At the LAK on r²SCAN geometries level, an H atom (neighbours Zn at 1.67 Å (which has 4 O), Zn at 1.71 Å (3 O); nearest O at 2.26 and 2.35 Å) with the most spin in its sphere at interstitial H (charge 0; as H on metal; nearest metals Zn at 1.7 Å, Zn at 1.7 Å, Ga at 2.8 Å, In at 3.1 Å and In at 3.2 Å) in amorphous InGaZnO4 generated with a cooling rate of 3 K/ps (remark: a learned potential made the glass; the structure isn't a minimum in HSE06; this form is never the stable one in HSE06) shows a ¹H isotropic hyperfine parameter a of 672 MHz, a ¹H HFCC (smallest-magnitude principal component) of 670 MHz, a principal hyperfine parameter Aii of ¹H (second largest in magnitude) of 671 MHz and an A_max(¹H) (hyperfine principal value of largest magnitude) of 676 MHz.

According to r²SCAN on r²SCAN+rVV10 geometries, a C atom (in C3H7O2Si; bonded to 3 H and Si; one of 2 alike) of the adsorbed product of the step O-SiMe2(NMe2)* + HCOOH → O-SiMe2(O2CH)* + HNMe2 (earlier: SiMe2(NMe2)2 binds at O-H and loses NMe2 as HNMe2) on hydroxylated α-cristobalite SiO2(101) (single silanols, 4.9 OH/nm²) (coverage 0.61 × 10¹⁴ cm⁻²) (remark: the product may have lower forms) has a ground-state partial charge on C from Bader analysis of -0.83 e, a Bader charge of C with the core hole (hole charge included) of -1.44 e, an adsorbate's uptake of Bader electrons in response to core ionisation (overstates the charge transfer) of 0.08 and a CLS_max − CLS_min for C 1s over like atoms (initial state) of 0.11 eV.

According to binary-encounter-Bethe (BEB) theory on Hartree-Fock orbitals with an ωB97M-V threshold, gaseous Cr(PF3)3 (name: tris(trifluorophosphine)chromium) (remark: not checked against measurements; Hartree-Fock's electronic state may differ from DFT's; a ground state's spin is unsure) has a total electron-impact ionization cross section at 50 eV of 14.2 Å², a total electron-impact ionization cross section at 70 eV of 16.8 Å², a total electron-impact ionization cross section at 100 eV of 18.0 Å², a total electron-impact ionization cross section at 200 eV of 16.6 Å², a total electron-impact ionization cross section at 500 eV of 11.0 Å² and a total electron-impact ionization cross section at 1000 eV of 7.03 Å².

At the CCSD(T)//ωB97X-D3(BJ) level, the electron-induced heterolytic cleavage HfF2(NH2) → HfF(NH2)⁺ + F⁻ in the gas phase (remark: not checked against measurements) shows a minimum energy thermochemically required for the reaction at 0 K of 10.35 eV.

At the r²SCAN level, the coincidence interface of Cu(111) with O-terminated α-quartz SiO2(0001) (4:1 surface unit cells, twist angle 0°, in-plane strain in SiO2 of 2.8% and 2.8%) (remark: an idealized interface; the clean interface may be only metastable) shows a nearest-neighbour Cu–O distance across the interface of 1.81 Å and a nearest-neighbour Cu–Si distance across the interface of 2.73 Å.

At the ωB97M-V/SMD//B3LYP-D4 level, Si-H bond cleavage in Si(GeH3)2(OH)-H (a cluster model of SiGe) by F⁻ in aqueous solution (microsolvated by 3 extra waters, 1 mol/L etchant, associative route) (remark: this method missed its lab check) shows a Gibbs free energy of the reactant complex relative to the separated reactants at 25 °C of 19.2 kJ/mol, a ΔG_TS1 relative to the sum of the isolated reactants (Si–F bond making, T = 25 °C) of 37.1 kJ/mol, a relative Gibbs energy of intermediate 1 (adduct, 25 °C, separated reactants = 0) of 26.5 kJ/mol, a ΔG(IM2) relative to isolated reactants (bond cleaved, new group on central atom, T = 25 °C) of 87.0 kJ/mol and a G_rel of the product complex (25 °C, reference: infinitely separated reactants) of -44.3 kJ/mol.

According to r²SCAN+rVV10, atomic Cl adsorbed on bare Rh(111) (coverage 1.01 per nm²) has a shortest bond from adsorbate Cl to surface Rh of 2.41 Å.

According to PBE0-D3(BJ), the gas-phase reaction GaH3 → GaH + H2 (remark: not checked against measurements) has a Δ‡H at 298 K (one step) of 225.8 kJ/mol and a single-step entropy of the transition state relative to the reactants at 298 K and 1 bar of 17 J/(mol K).